LiNiP2O7 (C2), +1.6% biaxial strain in the (100) plane / SevenNet-0 (machine-learned potential) / strain-induced change in total energy: 2.069 meV/atom / mean in-plane stress σ∥ (positive = tensile): 1.878 GPa
Si7C4Ge3 (R3m), -0.75% biaxial strain in the (0001) plane / GFN1-xTB (tight binding) / density of electronic states g(E) within roughly 0.4 eV on either side of the Fermi level: 0.208 states/eV per atom